We ran DFT-PBEsol on Cr3Ge5Se2Te6 (space group Cm) and found that its ⟨d⟩ from the Cr site to its 6 NNs is 2.787 Å.